First-principles data

compound, space group, system, method, lattice thermal conductivity κ_L in the a direction [W m⁻¹ K⁻¹], κ_ph ∥ b [W m⁻¹ K⁻¹], lattice thermal conductivity along the c axis [W m⁻¹ K⁻¹]
Zn₃CoAl₈O₁₆, "P4̄m2, #115", temperature: 300 K, r²SCAN+U, 27, 27, 28